First-principles data

MACE-MPA-0 (machine-learned potential) gives MnCo2Sn intermetallic in P4/mmm, tetragonal a single-crystal elastic constant C44 of 118.3 GPa and a Voigt-Reuss-Hill Poisson ratio ν_VRH of 0.302.

DFT-PBEsol gives cesium magnesium bromide (Cs2MgBr4) in I4/mmm, tetragonal a single-crystal elastic constant C44 of 3.87 GPa, a highest phonon frequency at q = 0 for the cell used in the calculation of 226.3 cm⁻¹, a Voigt-Reuss-Hill Poisson ratio ν_VRH of 0.309, a polycrystalline longitudinal sound velocity of 2.601 km/s, a vt (polycrystal) of 1.366 km/s and a Debye temperature from elastic wave velocities of 138.1 K.